L12 Ni3Ge (biaxially strained by -4.5% in the (111) plane, cell otherwise fixed) was studied in HSE06 (remark: doubtful: the average over energy may be far from the value at the Fermi level itself, and can even change the other way), where its density of electronic states g(E) within roughly 0.2 eV on either side of the Fermi level equals 0.314 states/eV per atom.

Within MACE-MPA-0 (machine-learned potential), Zn3PbSe4 [P-43m, No. 215] is found to have a mean atomic volume of 27.6 Å3/atom.

Hf2ZrC2 [Immm, No. 71] was studied in LDA (remark: doubtful: it includes the strain energy of another functional's geometry), where its formation energy per atom equals -0.81 eV per atom.

V2MgS6 [C2/m, No. 12] (-1.5% equibiaxial strain in (001)) was studied in r2SCAN, where its maximum distance from S to its first-shell neighbors equals 2.739 Å and its relative change in the (001) interplanar spacing equals 1.265 %.

Zn2RuY3 [P4/mmm, No. 123] was studied in HSE06, where its formation energy per atom equals -0.45 eV per atom.

RuLaNaH6 [F-43m, No. 216] was studied in LAK, where its mean atomic volume equals 11.0 Å3/atom.

Within LDA, ScSbS3 [R3c, No. 161] is found to have a mean atomic volume of 22.2 Å3/atom.

Ba9Te2Se [C2/m, No. 12] was studied in PBEsol, where its polycrystalline longitudinal elastic wave velocity v_l equals 2.171 km/s, its v_t (polycrystal) equals 1.123 km/s and its elastic-constant Debye temperature T_D equals 99.59 K.